Computed values

N on O's site in amorphous In-Ga-Zn oxide (In:Ga:Zn = 5:1:3), at an O site originally bonded to Zn at 1.90 Å, Zn at 2.10 Å, In at 2.11 Å, In at 2.15 Å by r2SCAN (remark: a learned potential made the glass; not checked against measurements, and a related check on crystals missed; one site in one model) -> ΔE_rxn of O vacancy filling (½N2 reference, charge 0 → -1, EF = EC, negative when favored) 0.92 eV, ΔE_rxn of O vacancy filling (½N2 reference, charge +2 → -1, EF = EC, negative when favored) 1.14 eV